{"compound": "ScGaN2", "space_group": "P2/m", "system": "-2.4% (100) biaxial strain", "method": "PET-OMAD-S (machine-learned potential)", "minimum optical phonon frequency ω_min at the Γ point (imaginary modes negative) [cm^-1]": 103.8}
{"compound": "gamma-MoC", "space_group": "P-6m2", "system": "+1% biaxial strain in the (10-10) plane", "method": "PET-OMAD-S (machine-learned potential)", "minimum optical phonon frequency ω_min at the Γ point (imaginary modes negative) [cm^-1]": 553.2}
{"compound": "LiNi2P2", "space_group": "I4/mmm", "system": "+4.5% (001) biaxial strain", "method": "r2SCAN meta-GGA", "minimum optical phonon frequency ω_min at the Γ point (imaginary modes negative) [cm^-1]": 118.0}
{"compound": "MnInGaTe4", "space_group": "I-4", "method": "DFT (PBEsol)", "remark": "not the ground state", "minimum optical phonon frequency ω_min at the Γ point (imaginary modes negative) [cm^-1]": 47.62}
{"compound": "Sc3Co6AlIn2", "space_group": "C2/m", "method": "PET-OMat-S (machine-learned potential)", "minimum optical phonon frequency ω_min at the Γ point (imaginary modes negative) [cm^-1]": 92.36}
{"compound": "Cd5S3Te2", "space_group": "I-4m2", "system": "-1.5% uniaxial strain along [001]", "method": "DFT (PBEsol)", "minimum optical phonon frequency ω_min at the Γ point (imaginary modes negative) [cm^-1]": 27.15}
{"compound": "WPt2Cu", "space_group": "Pmmm", "method": "PET-OMat-S (machine-learned potential)", "minimum optical phonon frequency ω_min at the Γ point (imaginary modes negative) [cm^-1]": 92.95}
{"compound": "PdTl2Cl6", "space_group": "Fm-3m", "method": "HSE06 hybrid DFT", "minimum optical phonon frequency ω_min at the Γ point (imaginary modes negative) [cm^-1]": 24.12}
{"compound": "LaHS2", "space_group": "P21/m", "system": "-1% uniaxial deformation along [100]", "method": "PET-MAD-S 1.6 (machine-learned potential)", "minimum optical phonon frequency ω_min at the Γ point (imaginary modes negative) [cm^-1]": 66.55}
{"compound": "BaBi2O4", "space_group": "C2/m", "method": "r2SCAN meta-GGA", "minimum optical phonon frequency ω_min at the Γ point (imaginary modes negative) [cm^-1]": 63.52, "orientationally averaged electronic relative permittivity ε_r,∞": 4.483, "polarization-averaged long-wavelength refractive index": 2.117}
{"compound": "AcRhH6", "space_group": "R-3m", "system": "-2% (0001) biaxial strain", "method": "HSE06 hybrid DFT", "minimum optical phonon frequency ω_min at the Γ point (imaginary modes negative) [cm^-1]": 89.75}
{"compound": "RuCo2GeSi2", "space_group": "P4mm", "method": "PET-OMat-S (machine-learned potential)", "minimum optical phonon frequency ω_min at the Γ point (imaginary modes negative) [cm^-1]": 77.96}
{"compound": "In4NP3", "space_group": "R3m", "method": "PET-OMAD-S (machine-learned potential)", "minimum optical phonon frequency ω_min at the Γ point (imaginary modes negative) [cm^-1]": 41.02}
{"compound": "Rb2VMnF6", "space_group": "Fm-3m", "method": "r2SCAN meta-GGA", "minimum optical phonon frequency ω_min at the Γ point (imaginary modes negative) [cm^-1]": 96.49}
{"compound": "AgAlTe2", "space_group": "R-3m", "method": "PET-OMat-S+D3(BJ) (machine-learned potential)", "minimum optical phonon frequency ω_min at the Γ point (imaginary modes negative) [cm^-1]": 33.58}
{"compound": "KNaCu2Se2", "space_group": "P-3m1", "system": "-2% biaxial strain in the (0001) plane", "method": "HSE06 hybrid DFT", "minimum optical phonon frequency ω_min at the Γ point (imaginary modes negative) [cm^-1]": 49.78}
{"compound": "AgF2H", "space_group": "P63/mmc", "system": "[1-100], [0001] shear strain component = +1.5%", "method": "r2SCAN+D3(BJ)", "minimum optical phonon frequency ω_min at the Γ point (imaginary modes negative) [cm^-1]": 11.87, "orientationally averaged electronic relative permittivity ε_r,∞": 2.319, "polarization-averaged long-wavelength refractive index": 1.523}
{"compound": "Ba2TcH7", "space_group": "Cm", "system": "[001], [010] shear strain component = +4.5%", "method": "PET-OMat-S+D3(BJ) (machine-learned potential)", "minimum optical phonon frequency ω_min at the Γ point (imaginary modes negative) [cm^-1]": 60.67}
{"compound": "Hf2AlSi2", "space_group": "Immm", "system": "+0.8% (010) biaxial strain", "method": "PET-MAD-S 1.6 (machine-learned potential)", "minimum optical phonon frequency ω_min at the Γ point (imaginary modes negative) [cm^-1]": 90.46}
{"compound": "MgCd5S2Te4", "space_group": "P3m1", "method": "DFT (PBEsol)", "minimum optical phonon frequency ω_min at the Γ point (imaginary modes negative) [cm^-1]": 19.05, "directionally averaged lattice thermal conductivity κ_L at 300 K [W/m-K]": 2.780, "basal-plane (⊥ c) lattice thermal conductivity at T = 300 K [W/m-K]": 3.120, "direction-averaged lattice contribution to the thermal conductivity at 300 K with every element isotopically pure [W/m-K]": 2.812}
{"compound": "In2Ga2STe3", "space_group": "P3m1", "method": "r2SCAN+D3(BJ)", "minimum optical phonon frequency ω_min at the Γ point (imaginary modes negative) [cm^-1]": 17.04}
{"compound": "Sc2RhPt", "space_group": "P4/mmm", "method": "MACE-MPA-0 (machine-learned potential)", "minimum optical phonon frequency ω_min at the Γ point (imaginary modes negative) [cm^-1]": 91.73}
{"compound": "Au5Al", "space_group": "Cmmm", "method": "HSE12s", "minimum optical phonon frequency ω_min at the Γ point (imaginary modes negative) [cm^-1]": 53.76}
{"compound": "Hf2InN", "space_group": "P63/mmc", "method": "PET-OMat-S (machine-learned potential)", "minimum optical phonon frequency ω_min at the Γ point (imaginary modes negative) [cm^-1]": 49.00}
{"compound": "BiN2F5", "space_group": "Immm", "method": "PET-OMAD-S+D3(BJ) (machine-learned potential)", "minimum optical phonon frequency ω_min at the Γ point (imaginary modes negative) [cm^-1]": 28.15}
{"compound": "Si2Ge3C", "space_group": "Imm2", "system": "at 5 GPa", "method": "DFT-LDA", "minimum optical phonon frequency ω_min at the Γ point (imaginary modes negative) [cm^-1]": 91.49}
{"compound": "La2PbSnO6", "space_group": "R-3", "method": "PET-MAD-S 1.6 (machine-learned potential)", "minimum optical phonon frequency ω_min at the Γ point (imaginary modes negative) [cm^-1]": 71.86}
{"compound": "ZrRhPtAu", "space_group": "Pmmm", "method": "DFT (PBEsol)", "minimum optical phonon frequency ω_min at the Γ point (imaginary modes negative) [cm^-1]": 105.6}
{"compound": "LiSnBr3", "space_group": "P21/m", "method": "r2SCAN+D3(BJ)-ATM", "minimum optical phonon frequency ω_min at the Γ point (imaginary modes negative) [cm^-1]": 25.84, "orientationally averaged electronic relative permittivity ε_r,∞": 4.020, "polarization-averaged long-wavelength refractive index": 2.005}
{"compound": "Cu3AsSe4", "space_group": "I-42m", "system": "+0.8% uniaxial strain along [001]", "method": "r2SCAN meta-GGA", "minimum optical phonon frequency ω_min at the Γ point (imaginary modes negative) [cm^-1]": 62.84}
{"compound": "HfZrAl4", "space_group": "F-43m", "method": "PET-MAD-S 1.6 (machine-learned potential)", "minimum optical phonon frequency ω_min at the Γ point (imaginary modes negative) [cm^-1]": 146.6}
{"compound": "LaPt2Ge2", "space_group": "I4/mmm", "system": "same cell size and shape as LaFe2Ge2", "method": "r2SCAN meta-GGA", "minimum optical phonon frequency ω_min at the Γ point (imaginary modes negative) [cm^-1]": 63.50}